O-Co(C5H5)*-modified a-SiO2 (4.1 OH per square nanometre), the chemisorbed product of O-H* + CoCp2 → O-Co(C5H5)* + CpH, reaction Co(C5H5)* + H2 → CoH(C5H5)* + H* (with that H on an atom that held the fragment), A = 1.45 nm², P = 10 Pa; transition-state theory on ωB97M-V//r2SCAN+rVV10 (remark: not checked against measurements; a spin crossing wasn't calculated; an unconfirmed saddle; one patch of a glass that a learned potential made; the precursor's own reaction is doubtful; the product can fall back, so it assumes a further step that takes 1 s; the slab has a lower form; with estimated vibrations); common logarithm of the net per-site reaction rate in s⁻¹ at 150 °C, competition from other reactions ignored -21.7; common logarithm of the net per-site reaction rate in s⁻¹ at 250 °C, competition from other reactions ignored -20.0; common logarithm of the net per-site reaction rate in s⁻¹ at 350 °C, competition from other reactions ignored -18.8; common logarithm of the net per-site reaction rate in s⁻¹ at 450 °C, competition from other reactions ignored -18.0
unpassivated a-HfO2 slab without adsorbates, reaction Hf(OtBu)4 → Hf(OtBu)3* + OtBu* (Hf(OtBu)4 = tetrakis(tert-butoxo)hafnium), A = 1.19 nm², P = 10 Pa; transition-state theory on ωB97M-V//r2SCAN+rVV10 (remark: r2SCAN+rVV10 missed its lab check on sticking probabilities; crowded by its periodic images; one patch of a glass that a learned potential made; the product can fall back, so it assumes a further step that takes 1 s); common logarithm of the net per-site reaction rate in s⁻¹ at 150 °C, competition from other reactions ignored 0.4; common logarithm of the net per-site reaction rate in s⁻¹ at 250 °C, competition from other reactions ignored 0.5; common logarithm of the net per-site reaction rate in s⁻¹ at 350 °C, competition from other reactions ignored 0.6; common logarithm of the net per-site reaction rate in s⁻¹ at 450 °C, competition from other reactions ignored 0.6